Within DFT (PBEsol), Bi replacing W (site 5 of 6) in MoW12Ta3 (space group C2/m, monoclinic) (sublattice concentration 1/36) (remark: doubtful) is found to have a substitution energy of 3.3 eV.
Within DFT (PBEsol), the (110) surface of InGaBi2 (space group I-42d) (9.2 Å film) is found to have a surface energy of 0.4 J/m².
Within DFT (PBEsol), Si replacing Sb in V5TiSb2 (space group P-4m2, tetragonal) (sublattice concentration 1/8) is found to have a substitution energy of -0.7 eV.
Within r2SCAN+SOC, In substituting for Bi (11-fold site) in a sheet of CuBi (1 in 16) (remark: doubtful) is found to have a work function of 3.9 eV.
Within DFT (PBEsol), MoNa2Cl5F (space group Cm, monoclinic) is found to have a net magnetic moment of 0.2 μB per atom.
Within rev-vdW-DF2, a neutral missing Zr atom (next to 2 Ge and 2 Si) in Zr3GeSi (space group C2/m, monoclinic) (relative to the pure elements, supercell of 30 atoms) (remark: doubtful: it includes the strain energy of another functional's geometry) is found to have a formation energy of 3.2 eV.
The (100) surface of KAuTe2 (space group P4/mbm) (4.0 Å film) was studied in HSE06+BSE, where its binding energy of the lowest direct exciton equals 1.114 eV and its energy of the lowest bright exciton equals 1.167 eV.
the Sn3PtIr2La3 (10-10) surface (space group P-62m, hexagonal) (13.0 Å slab) was studied in v2-sregTM, where its density of states within about 0.2 eV of the Fermi level equals 0.573 states/eV per atom.
Within r2SCAN+D3(BJ)-ATM+SOC, a neutral Zn-on-Zr antisite (13-fold site) in ZnAgZr4 (space group P4/mmm, tetragonal) (relative to the pure elements, supercell of 24 atoms) (remark: doubtful: it includes the strain energy of another functional's geometry) is found to have a formation energy of 0.2 eV.
Hf substituting for Ta in TaVMo6 (space group P4/mmm) (1 in 4) was studied in r2SCAN-L (remark: doubtful: it includes the strain energy of another functional's geometry), where its substitution energy equals 0.4 eV.
Within DFT (r2SCAN), a neutral Cu interstitial in Al3Cu2NiZr3 (space group P31m, trigonal) (cell size N_atoms = 27) is found to have a density of states within about 0.4 eV of the Fermi level of 0.509 states/eV per atom.
Vanadium replacing Ta (site 1 of 2) in 4Hb-TaS2 (space group P63/mmc, hexagonal) (sublattice concentration 1/12) was studied in PBEsol+DMFT, where its largest lasting moment of a d shell in the paramagnet equals 1.945 μB and its largest instantaneous moment of a d shell equals 2.439 μB.